Simulation summary

At the DFT (PBEsol) level, TaMo2 in P4/mmm shows a ΔE_f of -0.2 eV atom⁻¹.
At the DFT-LDA level, CoNi3Cu2 in P4mm (remark: doubtful: it includes the strain energy of another functional's geometry) shows a ΔE_f of 0.1 eV atom⁻¹.
At the DFT (PBEsol) level, Ti4Ru5Si in P4/mmm shows a ΔE_f of -0.8 eV atom⁻¹.
According to WC, MnNi2Zn in I4/mmm (remark: doubtful: it includes the strain energy of another functional's geometry) has a ΔE_f of -0.2 eV atom⁻¹.
As measured, PbO2 (P42/mnm) has a formation enthalpy of -274.6 kJ/mol (298 K). According to vdW-DF, plumbic oxide in I4/m (remark: doubtful: it includes the strain energy of another functional's geometry) has a ΔE_f of -0.7 eV atom⁻¹.
At the r2SCAN meta-GGA level, GaAl4PAs4 in Imm2 shows a ΔE_f of -0.6 eV atom⁻¹.
According to PET-MAD-S 1.6 (machine-learned potential), BaCuSn in C2/m has a ΔE_f of -0.5 eV atom⁻¹.
At the SOGGA level, Zr2SiGeO8 in I-4m2 shows a ΔE_f of -2.9 eV atom⁻¹.